Simulation summary

Within r²SCAN, sinhalite (MgAlBO4) (at 300 K) is found to have a lattice thermal conductivity within one 100 nm grain (a) of 7.0 W/(m K), a lattice thermal conductivity within one 100 nm grain (b) of 14 W/(m K) and a lattice thermal conductivity within one 100 nm grain (c) of 15 W/(m K).
GaAlO3 (Pna2_1, #33) was studied in r²SCAN, where its largest longitudinal e equals 1.03 C/m², its largest longitudinal d equals 4.8 pC/N, its largest shear d equals 7.4 pC/N, its size of hydrostatic d equals 0.6 pC/N, its largest longitudinal g equals 35.4 mV m/N and its largest thickness coupling k2 equals 2.5 %.
Within r²SCAN + SOC, electrons in the conduction band of anti-Ruddlesden-Popper Ca4Sb2O is found to have a Seebeck coefficient at 300 K (doping 1e+18 per cm³) of -346 μV/K, a Seebeck coefficient at 300 K (doping 1e+19 per cm³) of -163 μV/K and a Seebeck coefficient at 300 K (doping 1e+20 per cm³) of -49 μV/K.
Within r²SCAN + SOC, electrons in the conduction band of Ba2Ca2BiAsO (I4mm, #107) (remark: The undoped crystal's own electrons and holes change the coefficient by 10 μV/K or more up to 10¹⁹ per cm³ at 600 K and up to 10¹⁹ at 900 K, and the second set's often at heavier doping and lower temperature too. Those values hang on the gap, and on giving electrons and holes the same relaxation time. r2SCAN usually makes a gap too narrow. HSE06 gives these bands a gap of 0.39 eV) is found to have a Seebeck coefficient at 900 K (doping 1e+18 per cm³) of -27 μV/K, a Seebeck coefficient at 900 K (doping 1e+19 per cm³) of -148 μV/K and a Seebeck coefficient at 900 K (doping 1e+20 per cm³) of -130 μV/K.